DFT results

Ge(111) with a monolayer of H (one on each outermost Ge atom), etch step (*Ge)3GeH + H2O(g) + H2O(g) → (*Ge)3Ge(OH) + H2(g) + H2O(g) (H2O replacing H, with a second H2O as the proton's relay), 1.25 nm² surface cell / transition-state theory on HSE06-D3(BJ)//r2SCAN+rVV10 with a CCSD(T) cluster correction (remark: r2SCAN+rVV10 missed its lab check on barriers) / log10 of the rate constant in s⁻¹ for passage from the adsorbed state through the TS at 25 °C -22.3 / log10 of the rate constant in s⁻¹ for passage from the adsorbed state through the TS at 250 °C -8.5 / log10 of the rate constant in s⁻¹ for passage from the adsorbed state through the TS at 600 °C -1.3